rhombohedral LaAlO$_{3}$, $\mathrm{Fe_{Al}}$, in its lowest form at each charge by HSE06 (remark: rough, as the host's stress is far from linear; the supercell may bias an open shell's anisotropy; it may have changed its form; not checked against measurements) => change in formation energy at -2% biaxial strain in the (001) plane (charge 0) 260 meV
scission of surface-bound OCCH$_{2}$CO into surface-bound CH$_{2}$CO and CO on Ir(100) by harmonic transition-state theory on RPBE//rev-vdW-DF2 => log10 of the forward rate constant in s⁻¹ (200 °C) 10.4, log10 of the forward rate constant in s⁻¹ (300 °C) 11.1, log10 of the forward rate constant in s⁻¹ (400 °C) 11.6, log10 of the backward rate constant in s⁻¹ (300 °C, per site at unit coverages) -0.8
amorphous Si$_{3}$N$_{4}$ with 4.3 NH$_{2}$/nm² and 4.3 NH/nm², gain peak (mostly the symmetric C-H stretch of CH3 bonded to N) in the infrared difference spectrum (after less before, reacting groups only, field normal to the surface, 20 cm-1 line width) of the step N-H* + Hf(NMe2)4 → N-Hf(NMe2)3* + HNMe2, 1.2 nm² cell by r²SCAN+rVV10 (remark: not checked against measurements; one small patch, and a learned potential made the glass; the product may have lower forms) => infrared intensity gained (per cell, as that of one line of the same height) 130 km/mol
N diffusion into the Ru(10$\bar{1}$1) surface, the most weakly bound atom of an adsorbed layer of 4.5 N atoms/nm² (3 per cell), with the others left on the surface, from its most stable site on the surface to that up to 2.15 Å deep by RPBE + harmonic transition-state theory on rescaled rev-vdW-DF2 geometries and vibrations (remark: not checked against measurements) => log10 of the rate constant in s⁻¹ (200 °C) -6.7, log10 of the rate constant in s⁻¹ (300 °C) -3.1, log10 of the rate constant in s⁻¹ (400 °C) -0.7
amorphous In-Zn oxide (In:Zn = 1:5), O atom (bonded to 1 In and 3 Zn; 3.19 Å from the defect) at an O vacancy (charge 0; the missing O was bonded to 1 In and 3 Zn; nearest metals Zn at 1.5 Å, Zn at 2.0 Å, Zn at 2.4 Å, In at 2.5 Å and Zn at 3.1 Å) by r2SCAN (remark: not checked against measurements; a learned potential made the glass; with the core hole its sign may differ) => initial-state O 1s binding-energy shift (relative to its element's mean in the defect-free film) 0.54 eV, initial-state O 1s binding-energy shift (relative to the same atom without the defect) 0.07 eV
Mo (space group Im$\bar{3}$m, No. 229), ordered substitutional alloy with Mg occupying 1/16 of the Mo sites, neutral Mo15Mg cell of symmetry Pm-3m, in tension along [100], other stresses relaxed by PBEsol => true tensile stress (at 1% tensile strain) 3.36 GPa, true tensile stress (at 2.5% tensile strain) 8.04 GPa, true tensile stress (at 5% tensile strain) 14.8 GPa, true tensile stress (at 7.5% tensile strain) 20.2 GPa, true tensile stress (at 10% tensile strain) 24.1 GPa, true tensile stress (at 12.5% tensile strain) 25.7 GPa
a-Nb$_{2}$O$_{5}$, reaction Nb-O + HBr → Nb-Br + H-O of one molecule with one Nb-O bond, at one 1.91 Å bond picked as typical, with the attacked Nb bonded to 5 O, and the leaving O to 2 Nb at an angle of 151° to the bond by PBE0-D3(BJ) on r²SCAN+rVV10 geometries (remark: a learned potential made the glass; the molecule splits at another bond first; the attacked bond doesn't fully break) => calculated gap of the cell at Γ (in the product) 4.84 eV
amorphous In$_{2}$O$_{3}$, O atom (neighbours In at 2.06 Å (which has 5 O), In at 2.17 Å (6 O), In at 2.20 Å (4 O); 2.69 Å from the defect) at an O vacancy with one H 2.8 Å away (charge -1; as H on metal; the missing O was bonded to 4 In; the metals nearest to the vacant site are In at 1.8 Å, In at 2.1 Å, In at 2.1 Å, In at 2.6 Å and In at 3.7 Å) by LAK on r²SCAN geometries (remark: such values missed their lab check; a learned potential made the glass; it may ionize in a larger cell; metals trap two of the electrons, and in HSE06 such forms are almost never as stable as charge +1) => quadrupole coupling C_Q of ¹⁷O 3.33 MHz, field-gradient asymmetry η 0.05
wurtzite Ga$_{0.67}$Sc$_{0.33}$N(0001) capacitor with short-circuited Rh(111) electrodes, 8 cation planes thick, ordered alloy with zigzag chains of the rarer cation, fcc Rh strained to fit the film, abrupt single-domain model, planes counted from the interface that the polarization points away from by r²SCAN+rVV10 (remark: not checked against measurements) => mean cation Bader charge in cation plane 1 1.67 e, mean cation Bader charge in cation plane 2 1.70 e, mean cation Bader charge in cation plane 3 1.70 e, mean cation Bader charge in cation plane 4 1.70 e, mean cation Bader charge in cation plane 5 1.70 e, mean cation Bader charge in cation plane 6 1.70 e
θ-Al2O3 (space group C2/m), Si on Al's site, charge 0, spin 1/2, on the Al site with 4 O at a mean 1.77 Å, about C1 symmetry, nucleus: Al with 6 O at 1.86 to 2.00 Å, 3.29 Å from the atom with the most spin by PBEsol on HSE06 geometries (remark: this charge is never the stable one; the isotropic part lacks core polarization) => isotropic ²⁷Al hyperfine coupling a 62.0 MHz, axial ²⁷Al hyperfine coupling b (A∥ = a + 2b) 2.03 MHz
slab of Si(111) in which every first-layer atom is bonded to one CH$_{3}$, etch step (*Si)3Si(CH3) + HBr(g) → (*Si)2SiBr(CH3) + *SiH (HBr breaking the Si-Si back bond), 1.15 nm² cell by r²SCAN+rVV10 (remark: not checked against measurements) => adsorption energy before reaction (negative if bound) -0.15 eV, reaction energy (from the separated reactants to the product) 1.10 eV
initially clean TiO$_{2}$-terminated tetragonal SrTiO$_{3}$(001) slab with 2.5 HCl per square nanometre adsorbed, 1.21 nm² cell by r²SCAN+rVV10 => highest occupied level of the slab's upper half (relative to vacuum) -7.61 eV, lowest unoccupied level of the slab's upper half (relative to vacuum) -5.14 eV
m-HfO$_{2}$, ($\mathrm{Ca_{Hf}}$ + $\mathrm{C_{O}}$) complex, charge +2, on the O site with 3 Hf at 2.04 to 2.14 Å, atom: C with 2 O at 1.30 to 1.34 Å, 3 Hf at 2.45 to 2.78 Å and 1 Ca at 2.52 Å, part of the defect by HSE06 ΔSCF on r²SCAN geometries (remark: such values missed their lab check) => core-level C 1s binding-energy shift (relative to interstitial C at charge +4) -3.22 eV
non-crystalline Ga-Zn oxide of metal composition Ga:Zn = 5:1, Ga atom (bonded to 5 O; 3.65 Å from the defect) at an O vacancy holding one H (charge +1; as H on metal; the missing O was bonded to 3 Ga; nearest metals Ga at 1.9 Å, Ga at 2.0 Å, Ga at 2.1 Å, Ga at 3.0 Å and Ga at 3.5 Å) by LAK on r²SCAN geometries (remark: such values missed their lab check; a learned potential made the glass) => quadrupole coupling C_Q of ⁷¹Ga 9.8 MHz
dissociation of adsorbed CHF$_{2}$ into adsorbed CF$_{2}$ and H on Rh(100) by harmonic transition-state theory on RPBE//rev-vdW-DF2 => log10 of the forward rate constant in s⁻¹ (200 °C) 10.2, log10 of the forward rate constant in s⁻¹ (300 °C) 10.5, log10 of the forward rate constant in s⁻¹ (400 °C) 10.8, log10 of the backward rate constant in s⁻¹ (300 °C, per site at unit coverages) 6.1
rutile TiO$_{2}$ (space group P4$_{2}$/mnm, No. 136), ($\mathrm{H_{i}}$ + $\mathrm{Mg_{Ti}}$) complex, charge 0, spin 1/2, about C1 symmetry, nucleus: O with 3 Ti at 1.95 to 1.97 Å, 2.73 Å from the atom with the most spin by PBEsol on HSE06 geometries (remark: this charge is never the stable one) => isotropic ¹⁷O hyperfine coupling a -4.84 MHz, axial ¹⁷O hyperfine coupling b (A∥ = a + 2b) -6.93 MHz, quadrupole coupling eQVzz/h of ¹⁷O 1.00 MHz, net spin on the atom (in its Voronoi cell) 0.043 electrons